| crystal | symmetry | functional | cell volume per atom [A^3/atom] |
|---|---|---|---|
| ordered Ba2AsI0.5Br0.5 | P2/m, #10 | r2SCAN+rVV10 | 39.8 |